DFT results

cubic V2MoRh [Fm-3m]
functional: PET-OMat-S (machine-learned potential)
remark: without LO-TO splitting
ω_max(Γ): 223 cm^-1

cubic antiperovskite Fe3ZnC
functional: DFT-HSE06
average volume per atom: 12 Å3/atom

Rb2SCl6 [Fm-3m], +1% uniaxial strain along [111]
functional: r2SCAN+D4
static dielectric constant κ: 8

rhombohedral SrSc2HfO6 [R-3]
functional: DD-PBE0+SOC
theoretical electronic band gap: 7.3 eV